{"compound": "amorphous SiO2 with 4.1 OH/nm²", "system": "MoO2Cl2 adsorbed on a full inhibitor layer of butylphosphonic acid (bound by BuPO3H2 + OH* → PC4H10O3* + H2O; 3.4 per nm²), less one molecule per cell,, slab cell with a surface area of 1.45 nm²", "method": "optB88-vdW//r²SCAN+rVV10", "remark": "not checked against measurements; one patch of a glass that a learned potential made; the slab has a lower form", "non-dissociative adsorption energy (negative if bound) [eV]": -1.33}